Calculated properties

Calculations on C27H27NO4 (#1) with r²SCAN+rVV10 shifted to the HSE06 gap yield a n (λ = 589 nm, E at 21° to b) of 1.69, an index of refraction at 12° to the a-axis for a wavelength of 589 nm of 1.82 and a refractive index n_c at 589 nm of 1.86.